We ran r2SCAN+rVV10 on the reaction Ru(EtCp)2 → C14H17Ru* + H* (by C-H scission; Ru(EtCp)2 = bis(ethylcyclopentadienyl)ruthenium) at a full inhibitor layer of acetylacetone (enol) (bound by Hacac → C5H7O2* + ½ H2; 2.5 per nm²) on Ru(0001) (clean surface) (1.57 nm² cell) (remark: not checked against measurements; the inhibitors move aside, over an unknown barrier) and found that its ΔE_r for forming the adsorbed products from the non-interacting reactants is -0.55 eV.
When TaF* + H* → Ta* + HF* on Al₃Ta (110), Al-terminated surface is calculated with rev-vdW-DF2 (remark: this method puts whole depositions too far uphill), the reaction energy with each species adsorbed separately is 1.97 eV.
We ran rev-vdW-DF2 on the reaction Ti(N(CH3)2)2* → Ti(CH3NCH2)(N(CH3)2)* + H* on Si/Ti-terminated C54-TiSi2(131) (axes a < b < c) (remark: this method puts whole depositions too far uphill) and found that its reaction energy with each species adsorbed separately is 0.17 eV.
When the decomposition CH₃NH₂* → CH₃NH* + H* over Si-terminated PtSi(011), indexed with b < a < c is calculated with RPBE//rev-vdW-DF2 (remark: not checked against measurements), the reaction energy with each species adsorbed separately is -0.57 eV.
We ran r2SCAN+rVV10 on the reaction MoO2Cl2 → MoO2Cl* + Cl* at a full inhibitor layer of N,N-dimethylaniline (bound by PhNMe2 → C8H10N* + ½ H2; 2.0 per nm²) on Mo(110) (clean surface) (1.54 nm² cell) (remark: not checked against measurements) and found that its ΔE_r for forming the adsorbed products from the non-interacting reactants is -2.16 eV.
We ran optB88-vdW//rev-vdW-DF2 on the conversion of adsorbed RhH(PF₃)₄ and adsorbed hydrogen into adsorbed Rh(PF₃)₄ and adsorbed H₂ on Rh(111) (remark: this method puts whole depositions too far uphill; an adsorbed state has a lower form, perhaps behind a barrier) and found that its reaction energy with each species adsorbed separately is -0.61 eV.
We ran rev-vdW-DF2 on cleavage of hydrogen from surface-bound CH₃O, with HCHO and H both staying adsorbed, on tetragonal WSi₂(112) terminated by silicon (remark: not checked against measurements) and found that its reaction energy with each species adsorbed separately is 0.28 eV.
When the dissociation of adsorbed CH₃CH₂CH₃ into adsorbed CH₃CH₂CH₂ and H on W(110) is calculated with rev-vdW-DF2 (remark: not checked against measurements), the reaction energy with each species adsorbed separately is -0.82 eV.